| Formula | Case | Functional | Remark | Initial-state O 1s binding-energy shift (relative to its element's mean in the defect-free film) [eV] | Initial-state O 1s binding-energy shift (relative to the same atom without the defect) [eV] |
|---|---|---|---|---|---|
| low-density amorphous InGaZnO₄ (5.24 g/cm³) | O atom (bonded to 2 In and 2 Zn; 2.77 Å from the defect) at an O vacancy holding two H (charge 0; as two H on metals; the missing O was bonded to 2 In and 2 Zn; nearest metals Zn at 2.1 Å, In at 2.2 Å, Zn at 2.6 Å, In at 3.2 Å and Ga at 3.4 Å) | r2SCAN meta-GGA | not checked against measurements; a learned potential made the glass; includes a lasting rearrangement of the glass; with the core hole its sign may differ | 0.32 | -0.01 |